amorphous In-Ga-Zn-O (In:Ga:Zn = 2:1:3), O atom (bonded to 3 In and 1 Zn; 2.67 Å from the defect) at an O vacancy holding two H (charge +2; as one H on metal and a hydroxyl; the missing O was bonded to 3 In and 1 Zn; nearest metals In at 2.1 Å, In at 2.1 Å, Zn at 2.5 Å, In at 2.6 Å and Zn at 3.2 Å); r2SCAN meta-GGA (remark: such values missed their lab check; a learned potential made the glass; the sign means little, as η is near 1); C_Q(¹⁷O): -2.75 MHz; EFG asymmetry parameter η: 0.99
amorphous gallium zinc oxide with an atomic Ga:Zn ratio of 1:2, O atom (bonded to 2 Ga and 1 Zn; 1.85 Å from the defect) at interstitial H (charge +1; as a hydroxyl; nearest metals Zn at 2.4 Å, Zn at 2.5 Å, Ga at 2.6 Å, Zn at 2.7 Å and Ga at 3.4 Å); HSE06 on r2SCAN geometries (remark: such values missed their lab check; a learned potential made the glass; includes a lasting rearrangement of the glass); C_Q(¹⁷O): 5.19 MHz
amorphous In-Ga-Zn-O (In:Ga:Zn = 4:1:1), O atom (bonded to 3 In and 1 Zn; 3.18 Å from the defect) at interstitial H (charge -1; as a hydroxyl; nearest metals In at 2.6 Å, In at 2.7 Å, In at 2.7 Å, In at 3.0 Å and In at 3.1 Å); LAK on r2SCAN geometries (remark: such values missed their lab check; a learned potential made the glass; it may ionize in a larger cell; metals trap two of the electrons, and in HSE06 such forms are almost never as stable as charge +1); C_Q(¹⁷O): 2.25 MHz
amorphous In-Zn oxide (In:Zn = 1:5), O atom (bonded to 4 Zn; 2.64 Å from the defect) at interstitial H (charge -1; as H on metal; nearest metals Zn at 1.7 Å, Zn at 1.7 Å, Zn at 2.1 Å, Zn at 2.6 Å and In at 3.1 Å); LAK on r2SCAN geometries (remark: such values missed their lab check; a learned potential made the glass; usually not the lowest form at this charge); C_Q(¹⁷O): -1.26 MHz
amorphous indium zinc oxide with an atomic In:Zn ratio of 5:1, O atom (bonded to 3 In at 2.11 to 2.14 Å), defect-free, melt-quenched sample 6; r2SCAN with semicore states (remark: such values missed their lab check; a learned potential made the glass); C_Q(¹⁷O): 4.76 MHz
amorphous Ga-Zn oxide (Ga:Zn = 5:1), O atom (bonded to 2 Ga and 1 Zn; 3.61 Å from the defect) at interstitial H (charge -1; as a hydroxyl; nearest metals Ga at 2.4 Å, Ga at 2.5 Å, Ga at 2.9 Å, Ga at 3.0 Å and Ga at 3.2 Å); HSE06 on r2SCAN geometries (remark: such values missed their lab check; a learned potential made the glass; metals trap two of the electrons; includes a lasting rearrangement of the glass); C_Q(¹⁷O): 4.78 MHz
amorphous In-Ga-Zn-O (In:Ga:Zn = 1:1:2), O atom (bonded to 1 In, 1 Ga and 1 Zn; 3.53 Å from the defect) at an O vacancy (charge +2; the missing O was bonded to 4 In; nearest metals In at 2.3 Å, In at 2.4 Å, In at 2.4 Å, Zn at 2.8 Å and In at 3.3 Å); LAK on r2SCAN geometries (remark: such values missed their lab check; a learned potential made the glass; includes a lasting rearrangement of the glass); C_Q(¹⁷O): 4.22 MHz
amorphous In-Ga-Zn-O (In:Ga:Zn = 1:2:1), O atom (neighbours Ga at 1.85 Å (which has 4 O), Ga at 1.87 Å (4 O), Zn at 1.92 Å (3 O); 2.66 Å from the defect) at an O vacancy holding one H (charge +1; as H on metal; the missing O was bonded to 2 In, 1 Ga and 1 Zn; nearest metals Zn at 2.0 Å, In at 2.2 Å, In at 2.3 Å, Ga at 2.5 Å and In at 3.3 Å); HSE06 on r2SCAN geometries (remark: such values missed their lab check; a learned potential made the glass); C_Q(¹⁷O): 4.73 MHz; EFG asymmetry parameter η: 0.77
amorphous InGaZnO4 generated with a cooling rate of 3 K/ps, O atom (of a hydroxyl; neighbours In at 2.14 Å (which has 5 O), In at 2.25 Å (5 O); H at 0.979 Å; 0.98 Å from the defect) at interstitial H (charge +1; as a hydroxyl; nearest metals In at 2.6 Å, In at 2.6 Å, In at 2.6 Å, Zn at 2.7 Å and Zn at 3.0 Å); r2SCAN meta-GGA (remark: such values missed their lab check; a learned potential made the glass); C_Q(¹⁷O): -5.40 MHz; EFG asymmetry parameter η: 0.48
amorphous In2O3, O atom (bonded to 3 In at 2.03 to 2.06 Å), defect-free, quenched sample 6; LAK on r2SCAN geometries (remark: such values missed their lab check; a learned potential made the glass); C_Q(¹⁷O): 4.25 MHz
amorphous In-Ga-Zn oxide (In:Ga:Zn = 2:1:2), O atom (bonded to 1 In and 2 Zn; 3.88 Å from the defect) at an O vacancy holding two H (charge 0; as two H on metals; the missing O was bonded to 2 In and 1 Zn; nearest metals Zn at 2.0 Å, In at 2.1 Å, Zn at 2.9 Å, In at 3.1 Å and Zn at 3.4 Å); r2SCAN meta-GGA (remark: such values missed their lab check; a learned potential made the glass; includes a lasting rearrangement of the glass); C_Q(¹⁷O): 4.60 MHz; EFG asymmetry parameter η: 0.79
amorphous In-Zn oxide (In:Zn = 1:3), O atom (bonded to 1 In and 3 Zn; 3.33 Å from the defect) at an O vacancy with one H 3.5 Å away (charge -1; as H on metal; the missing O was bonded to 1 In and 3 Zn; the metals nearest to the vacant site are Zn at 1.5 Å, Zn at 2.0 Å, Zn at 2.1 Å, In at 2.1 Å and In at 3.5 Å); HSE06 on r2SCAN geometries (remark: such values missed their lab check; a learned potential made the glass; it may ionize in a larger cell; metals trap two of the electrons, and in HSE06 such forms are almost never as stable as charge +1; the sign means little, as η is near 1); C_Q(¹⁷O): 2.96 MHz
amorphous In-Ga-Zn-O (In:Ga:Zn = 3:1:2), O atom (bonded to 3 In and 1 Ga; 1.85 Å from the defect) at interstitial H (charge -1; as a hydroxyl; nearest metals Ga at 2.4 Å, Ga at 2.5 Å, In at 2.6 Å, In at 2.7 Å and Zn at 3.2 Å); LAK on r2SCAN geometries (remark: such values missed their lab check; a learned potential made the glass; it may ionize in a larger cell; metals trap two of the electrons, and in HSE06 such forms are almost never as stable as charge +1); C_Q(¹⁷O): 2.26 MHz
amorphous In-Ga-Zn-O (In:Ga:Zn = 5:1:6), O atom (bonded to 3 In and 1 Zn; 3.98 Å from the defect) at an O vacancy holding two H (charge 0; as two H on metals; the missing O was bonded to 4 Zn; nearest metals Zn at 1.9 Å, Zn at 1.9 Å, Zn at 1.9 Å, Zn at 2.2 Å and Ga at 3.5 Å); LAK on r2SCAN geometries (remark: such values missed their lab check; a learned potential made the glass); C_Q(¹⁷O): 2.04 MHz
amorphous In-Ga-Zn-O (In:Ga:Zn = 2:3:1), O atom (bonded to 3 In and 1 Ga at 1.99 to 2.18 Å), defect-free, melt-quenched sample 5; r2SCAN with semicore states (remark: such values missed their lab check; a learned potential made the glass); C_Q(¹⁷O): 0.88 MHz
amorphous gallium zinc oxide with an atomic Ga:Zn ratio of 1:1, O atom (bonded to 2 Ga and 1 Zn at 1.84 to 1.98 Å), defect-free, melt-quenched sample 8; r2SCAN with semicore states (remark: such values missed their lab check; a learned potential made the glass); C_Q(¹⁷O): 5.76 MHz
amorphous indium gallium oxide with an atomic In:Ga ratio of 1:2, O atom (bonded to 2 In and 2 Ga; 3.22 Å from the defect) at an O vacancy (charge 0; the missing O was bonded to 3 Ga; nearest metals Ga at 1.5 Å, In at 2.2 Å, Ga at 2.8 Å, Ga at 2.9 Å and Ga at 3.4 Å); HSE06 on r2SCAN geometries (remark: such values missed their lab check; a learned potential made the glass); C_Q(¹⁷O): 1.72 MHz
amorphous indium gallium oxide with an atomic In:Ga ratio of 2:1, O atom (bonded to 3 In and 1 Ga; 3.31 Å from the defect) at an O vacancy (charge +2; the missing O was bonded to 4 In; nearest metals In at 2.2 Å, In at 2.3 Å, In at 2.3 Å, In at 2.5 Å and In at 3.6 Å); HSE06 on r2SCAN geometries (remark: such values missed their lab check; a learned potential made the glass; the sign means little, as η is near 1); C_Q(¹⁷O): 2.24 MHz
amorphous In-Ga-Zn-O (In:Ga:Zn = 1:4:1), O atom (bonded to 2 Ga and 1 Zn; to 1 In, 2 Ga and 1 Zn without the defect; 3.51 Å from the defect) at interstitial H (charge -1; as a hydroxyl; nearest metals Ga at 2.5 Å, Zn at 2.5 Å, Ga at 2.5 Å, Ga at 2.5 Å and Ga at 2.7 Å); r2SCAN meta-GGA (remark: such values missed their lab check; a learned potential made the glass; metals trap two of the electrons, and in HSE06 such forms are almost never as stable as charge +1; includes a lasting rearrangement of the glass); C_Q(¹⁷O): 4.63 MHz; EFG asymmetry parameter η: 0.47
amorphous indium gallium oxide with an atomic In:Ga ratio of 1:1, O atom (bonded to 2 In and 1 Ga; to 3 Ga without the defect; 2.49 Å from the defect) at an O vacancy with one H 2.1 Å away (charge -1; as H on metal; the missing O was bonded to 3 Ga; the metals nearest to the vacant site are Ga at 1.7 Å, In at 1.7 Å, Ga at 2.7 Å, Ga at 3.3 Å and Ga at 3.4 Å); r2SCAN meta-GGA (remark: such values missed their lab check; a learned potential made the glass; metals trap two of the electrons, and in HSE06 such forms are almost never as stable as charge +1; includes a lasting rearrangement of the glass); C_Q(¹⁷O): -4.22 MHz; EFG asymmetry parameter η: 0.83
amorphous In-Ga-Zn oxide (In:Ga:Zn = 3:2:1), O atom (bonded to 2 In and 2 Ga; 3.28 Å from the defect) at interstitial H (charge -1; as a hydroxyl; nearest metals Ga at 2.5 Å, Ga at 2.6 Å, Ga at 2.6 Å, In at 2.8 Å and In at 2.8 Å); LAK on r2SCAN geometries (remark: such values missed their lab check; a learned potential made the glass; it may ionize in a larger cell; metals trap two of the electrons, and in HSE06 such forms are almost never as stable as charge +1; includes a lasting rearrangement of the glass); C_Q(¹⁷O): 2.66 MHz
amorphous indium zinc oxide with an atomic In:Zn ratio of 1:1, O atom (bonded to 4 In; to 3 In without the defect; 3.20 Å from the defect) at an O vacancy (charge +2; the missing O was bonded to 3 In and 1 Zn; nearest metals Zn at 1.8 Å, In at 2.5 Å, In at 2.7 Å, In at 2.7 Å and Zn at 3.0 Å); HSE06 on r2SCAN geometries (remark: such values missed their lab check; a learned potential made the glass; includes a lasting rearrangement of the glass); C_Q(¹⁷O): 1.64 MHz
amorphous In-Ga-Zn-O (In:Ga:Zn = 1:3:2), O atom (bonded to 1 Ga and 2 Zn; 3.04 Å from the defect) at an O vacancy with one H 3.8 Å away (charge -1; as H on metal; the missing O was bonded to 3 Ga; the metals nearest to the vacant site are Ga at 1.4 Å, In at 2.1 Å, Zn at 2.4 Å, Ga at 3.3 Å and Ga at 3.4 Å); HSE06 on r2SCAN geometries (remark: such values missed their lab check; a learned potential made the glass; metals trap two of the electrons, and in HSE06 such forms are almost never as stable as charge +1); C_Q(¹⁷O): 5.40 MHz
amorphous In-Ga-Zn-O (In:Ga:Zn = 4:2:3), O atom (bonded to 1 In and 4 Zn; to 1 In and 3 Zn without the defect; 2.89 Å from the defect) at interstitial H (charge -1; as H on metal; nearest metals Zn at 1.6 Å, In at 2.0 Å, Zn at 2.7 Å, Zn at 2.8 Å and Zn at 3.1 Å); HSE06 on r2SCAN geometries (remark: such values missed their lab check; a learned potential made the glass; usually not the lowest form at this charge; includes a lasting rearrangement of the glass); C_Q(¹⁷O): 1.00 MHz
amorphous In-Ga-Zn-O (In:Ga:Zn = 3:1:1), O atom (bonded to 1 In and 3 Ga; 2.41 Å from the defect) at an O vacancy (charge +2; the missing O was bonded to 1 In and 2 Ga; nearest metals Ga at 2.1 Å, Ga at 2.2 Å, In at 2.8 Å, In at 3.4 Å and In at 3.5 Å); LAK on r2SCAN geometries (remark: such values missed their lab check; a learned potential made the glass); C_Q(¹⁷O): -3.23 MHz
amorphous gallium zinc oxide with an atomic Ga:Zn ratio of 2:1, O atom (bonded to 2 Ga and 1 Zn; 3.05 Å from the defect) at an O vacancy (charge 0; the missing O was bonded to 2 Ga and 1 Zn; nearest metals Ga at 1.5 Å, Ga at 1.6 Å, Zn at 1.6 Å, Zn at 3.7 Å and Ga at 3.8 Å); r2SCAN meta-GGA (remark: such values missed their lab check; a learned potential made the glass); C_Q(¹⁷O): -4.27 MHz; EFG asymmetry parameter η: 0.86
amorphous indium zinc oxide with an atomic In:Zn ratio of 1:2, O atom (bonded to 1 In and 2 Zn; to 2 In and 2 Zn without the defect; 2.53 Å from the defect) at an O vacancy with two H 4.3 Å away (charge 0; as two H on metals; the missing O was bonded to 4 In; the metals nearest to the vacant site are In at 2.2 Å, In at 2.7 Å, In at 2.7 Å, In at 2.9 Å and Zn at 3.0 Å); HSE06 on r2SCAN geometries (remark: such values missed their lab check; a learned potential made the glass; includes a lasting rearrangement of the glass; the sign means little, as η is near 1); C_Q(¹⁷O): 4.63 MHz
amorphous indium zinc oxide with an atomic In:Zn ratio of 2:1, O atom (bonded to 3 In; 3.64 Å from the defect) at interstitial H (charge +1; as a hydroxyl; nearest metals Zn at 2.4 Å, In at 2.6 Å, In at 2.8 Å, In at 2.9 Å and In at 3.0 Å); LAK on r2SCAN geometries (remark: such values missed their lab check; a learned potential made the glass; the structure isn't a minimum in HSE06); C_Q(¹⁷O): 5.13 MHz
amorphous In-Ga-Zn oxide (In:Ga:Zn = 10:1:1), O atom (bonded to 3 In and 1 Zn; 3.78 Å from the defect) at interstitial H (charge -1; as H on metal; nearest metals In at 1.9 Å, In at 2.2 Å, Ga at 2.9 Å, Zn at 2.9 Å and In at 3.1 Å); r2SCAN meta-GGA (remark: such values missed their lab check; a learned potential made the glass; usually not the lowest form at this charge); C_Q(¹⁷O): 2.75 MHz; EFG asymmetry parameter η: 0.35
amorphous indium gallium oxide with an atomic In:Ga ratio of 3:1, O atom (bonded to 2 In and 1 Ga; to 3 In and 1 Ga without the defect; 2.52 Å from the defect) at an O vacancy with one H 3.7 Å away (charge -1; as H on metal; the missing O was bonded to 2 In and 1 Ga; the metals nearest to the vacant site are In at 2.0 Å, In at 2.0 Å, In at 3.4 Å, In at 3.4 Å and In at 3.5 Å); HSE06 on r2SCAN geometries (remark: such values missed their lab check; a learned potential made the glass; metals trap two of the electrons, and in HSE06 such forms are almost never as stable as charge +1); C_Q(¹⁷O): 3.57 MHz
amorphous In-Ga-Zn oxide (In:Ga:Zn = 1:3:6), O atom (bonded to 1 Ga and 3 Zn; 3.62 Å from the defect) at an O vacancy (charge +2; the missing O was bonded to 1 Ga and 3 Zn; nearest metals Zn at 2.3 Å, Zn at 2.5 Å, Zn at 2.6 Å, Ga at 2.8 Å and Zn at 3.2 Å); LAK on r2SCAN geometries (remark: such values missed their lab check; a learned potential made the glass; includes a lasting rearrangement of the glass); C_Q(¹⁷O): 1.65 MHz
amorphous indium gallium oxide with an atomic In:Ga ratio of 1:5, O atom (bonded to 3 Ga; 2.29 Å from the defect) at an O vacancy (charge 0; the missing O was bonded to 3 Ga; nearest metals Ga at 1.4 Å, Ga at 1.7 Å, Ga at 2.8 Å, Ga at 3.1 Å and Ga at 3.3 Å); r2SCAN meta-GGA (remark: such values missed their lab check; a learned potential made the glass; includes a lasting rearrangement of the glass); C_Q(¹⁷O): 4.49 MHz; EFG asymmetry parameter η: 0.62